Q: What does DFT-HSE06 give for the (100) surface of Ta4MoC4 in I4/m (10.4 Å film)?
A: The density of states within about 0.2 eV of the Fermi level is 0.332 states/eV per atom.

Task: estimate the DFT-HSE06 result for ZnNi2Mn (100) in I4/mmm, tetragonal (5.6 Å slab) (remark: doubtful: the cells may be in different spin or electronic states, so their differences needn't come from the stated change).
Answer: density of states within about 0.2 eV of the Fermi level 0.200 states/eV per atom and spin polarisation near the Fermi level 14.62 %

Task: estimate the r2SCAN+SOC result for Al2RhRu2Nb in P4mm, tetragonal.
Answer: density of states within about 0.2 eV of the Fermi level 0.447 states/eV per atom

Q: What does DFT (LDA) give for Ni3Te2Se4 (110) in C2/m, monoclinic (3.6 Å slab) (remark: doubtful: the average over energy may be far from the value at the Fermi level itself, and can even change the other way)?
A: The density of states within about 0.2 eV of the Fermi level is 0.586 states/eV per atom.

Task: estimate the DFT-PBEsol result for Al2PdFe2B2 (100) in Cmmm, orthorhombic (7.2 Å slab).
Answer: density of states within about 0.2 eV of the Fermi level 0.636 states/eV per atom, spin polarisation near the Fermi level -14.10 % and largest spin moment on one atom 1.284 μB

Q: What does DFT-r2SCAN give for Ni3Ge (001) in Pmmn, orthorhombic (8.6 Å slab)?
A: The density of states within about 0.2 eV of the Fermi level is 0.947 states/eV per atom.

Q: What does HSEsol give for Zn4Mg5 (100) in I4/mmm, tetragonal (13.1 Å slab)?
A: The density of states within about 0.2 eV of the Fermi level is 0.355 states/eV per atom.

Q: What does DFT-r2SCAN give for Sn4CuNi2 (0001) in R-3m, rhombohedral (8.6 Å slab)?
A: The density of states within about 0.2 eV of the Fermi level is 0.654 states/eV per atom.

Q: What does DFT-r2SCAN give for CuAgLa2 (110) in P4/mmm, tetragonal (5.2 Å slab)?
A: The density of states within about 0.2 eV of the Fermi level is 1.344 states/eV per atom.

Q: What does DFT-PBEsol give for a (110)-oriented slab of AlCo2Ir (thickness: approx. 7 Å)?
A: The density of states within about 0.2 eV of the Fermi level is 1.296 states/eV per atom, the spin polarisation near the Fermi level is -14.40 % and the largest spin moment on one atom is 0.658 μB.

Q: What does PBEsol+SOC give for a (0001)-oriented slab of Ni2Co (~12 Å slab cut parallel to {111} of the cubic parent structure, with Fe occupying the outermost Ni sites)?
A: The density of states within about 0.2 eV of the Fermi level is 1.459 states/eV per atom, the largest spin moment on one atom is 2.345 μB and the largest orbital moment on one atom, in size is 0.079 μB.

Q: What does SCAN+rVV10 give for a (001) film of FeRh2Al8 (about 11 Å thick (on the ordered crystal's own axes)) (remark: not the ground state)?
A: The density of states within about 0.2 eV of the Fermi level is 0.246 states/eV per atom and the largest spin moment on one atom is 1.667 μB.

Q: What does DFT-PBEsol give for FeTaB (10-10) in P-62m, hexagonal (10.2 Å slab)?
A: The density of states within about 0.2 eV of the Fermi level is 0.567 states/eV per atom, the spin polarisation near the Fermi level is 3.55 % and the largest spin moment on one atom is 0.791 μB.

Task: estimate the r2SCAN+D3(BJ) result for a two-dimensional (2D) nanosheet of TaHf2Se3Te3 in Cm, monoclinic (1-layer).
Answer: density of states within about 0.2 eV of the Fermi level 0.370 states/eV per atom

Task: estimate the BLYP result for the (11-20) surface of PdNiF2 in R-3m (5.7 Å film).
Answer: density of states within about 0.2 eV of the Fermi level 1.006 states/eV per atom, spin polarisation near the Fermi level -34.93 % and largest spin moment on one atom 1.540 μB

Task: estimate the DFT-HSE06 result for In2Pt5 (110) in Cccm, orthorhombic (11.9 Å slab).
Answer: density of states within about 0.2 eV of the Fermi level 0.347 states/eV per atom